* monoclinic HfO2(001) between TaN(001) electrodes, Ta atom (bonded to 5 N at 1.97 to 2.53 Å; 2.0 Å from the defect's centre; in the electrode's outer plane) at an O vacancy (2.0 Å into the monoclinic HfO2(001) from the electrode's outer plane) in a stack: PBEsol ΔSCF on r²SCAN geometries (remark: atoms' shifts narrowly missed their lab check; one small model of the interface; the stack has a lower, rebuilt form; atoms move off their sites) Ta 4f chemical shift with respect to TaF5 vapour (solid's binding energy from the Fermi level, vapour's from the vacuum level) -11.20 eV, Ta 4f XPS chemical shift from the mean line of the electrode interior in the defect-free stack 0.30 eV, ΔE_init(Ta 4f) relative to the mean binding energy inside the electrode of the defect-free cell 0.29 eV, final-state contribution to the Ta 4f core-level shift relative to the mean line inside the electrode without the defect 0.01 eV